r2SCAN with HSE06's shift gives amorphous Hf0.59La0.22Al0.19O1.795 (remark: a learned potential made the glass) a calculated optical gap E_opt from Tauc extrapolation of 5.60 eV and a n(633 nm) of 1.998.